Calculated properties

According to r2SCAN+rVV10, SrZrO₃ perovskite (1 Mg_Zr + 1 O vacancy per 8 f.u.) (most stable configuration found, fully relaxed, P1 symmetry, pseudocubic a ≤ b ≤ c) (remark: not checked against measurements) has a lattice constant a of 4.085 Å, a lattice constant b of 4.087 Å, a lattice constant c of 4.093 Å, a volume per formula unit of 68.33 Å³, a mean bond angle at the anions that join octahedra of 156.6 degrees and a largest deviation of a cell angle from 90° of 0.2 degrees.

At the DFT (LDA) level, rock salt-type AlN:Be,Ti (12.5% Be, 12.5% Ti, relative to all cations) (relaxed lattice parameters and positions (zero stress), one Al₃₆Be₆Ti₆N₄₈ SQS, no configurational averaging) (remark: not checked against measurements) shows a lattice constant a of 4.023 Å.

At the hybrid DFT (HSE06) level, wurtzite GaN with Be on 4.17% of the cation sites and Zr on 4.17% of the cation sites (stress-free, one quasi-random Ga44Be2Zr2N48 cell) (remark: not checked against measurements) shows a lattice constant a of 3.189 Å and a lattice constant c of 5.167 Å.

At the DFT-PBEsol level, polar orthorhombic (Pca21) HfO2 with Sc on 3.12% of the cation sites and V on 3.12% of the cation sites (stress-free, one quasi-random Hf30ScVO64 cell) (remark: not checked against measurements) shows a lattice constant a of 5.237 Å, a lattice constant b of 5.008 Å and a lattice constant c of 5.038 Å.

At the r2SCAN+rVV10 level, layered hexagonal (flat-constrained) AlN anion-doped with O on 6.25% of anion sites and charge-compensated by vacancies on 2.08% of cation sites (clamped to the wurtzite phase's (0001) plane at +2% biaxial strain, Al47N45O3 cell) (remark: not checked against measurements) shows a lattice constant a of 3.166 Å and a lattice constant c of 4.279 Å.

According to DFT (r2SCAN), lithium and tantalum co-doped AlN, hexagonal BN-like polymorph with planarity enforced, 4.17% and 4.17% of cation sites respectively (relaxed lattice parameters and positions (zero stress), one Al₄₄Li₂Ta₂N₄₈ SQS, no configurational averaging) (remark: not checked against measurements) has a lattice constant a of 3.310 Å and a lattice constant c of 4.173 Å.

At the r2SCAN+rVV10 level, zinc blende AlN co-doped with 16.7% Be and 16.7% Zr on the cation sites (relaxed lattice parameters and positions (zero stress), one Al₃₂Be₈Zr₈N₄₈ SQS, no configurational averaging) (remark: not checked against measurements) shows a lattice constant a of 4.413 Å.

At the r2SCAN+rVV10 level, GaN in the zinc blende structure with P on 4.17% of anion sites (Ga₄₈P₂N₄₆ periodic cell, no epitaxial constraint, relaxed lattice) (remark: not checked against measurements) shows a lattice constant a of 4.528 Å.

According to DFT (r2SCAN), anion-site S-doped (4.17%) layered hexagonal ZnO, constrained flat (Zn₄₈O₄₆S₂ periodic cell, no epitaxial constraint, relaxed lattice) (remark: not checked against measurements) has a lattice constant a of 3.433 Å and a lattice constant c of 4.554 Å.

At the DFT (LDA) level, layered hexagonal (held flat) AlN with Sr on 8.33% of the cation sites and Sn on 8.33% of the cation sites (stress-free, one quasi-random Al40Sr4Sn4N48 cell) (remark: not checked against measurements) shows a lattice constant a of 3.382 Å and a lattice constant c of 4.317 Å.

At the r2SCAN+rVV10 level, Sc/P co-substituted anatase TiO₂ with 1 Sc and 1 P on the Ti sublattice per 16 f.u. (lowest-energy config. found, stress σ = 0, s.g. P1, ideal anatase axes a ≤ b) (remark: not checked against measurements) shows a lattice constant a of 3.708 Å, a lattice constant b of 3.832 Å, a lattice constant c of 9.686 Å, a volume per formula unit of 34.41 Å³ and a largest deviation of a cell angle from 90° of 0.1 degrees.

At the r2SCAN+rVV10 level, zinc blende ZnO with Li on 4.17% of the cation sites and Y on 4.17% of the cation sites (stress-free, one quasi-random Zn44Li2Y2O48 cell) (remark: not checked against measurements) shows a lattice constant a of 4.559 Å.

At the DFT (r2SCAN) level, polar Pca2₁ HfO₂ with cation-site fractions of 3.12% Sr and 6.25% Nb (relaxed lattice parameters and positions (zero stress), one Hf₂₉Nb₂SrO₆₄ SQS, no configurational averaging) (remark: not checked against measurements) shows a lattice constant a of 5.259 Å, a lattice constant b of 5.039 Å and a lattice constant c of 5.072 Å.

According to DFT (LDA), planar-constrained hexagonal h-AlN with 4.17% of the cations replaced by Sb (relaxed lattice parameters and positions (zero stress), one Al₄₆Sb₂N₄₈ SQS, no configurational averaging) (remark: not checked against measurements) has a lattice constant a of 3.308 Å and a lattice constant c of 4.168 Å.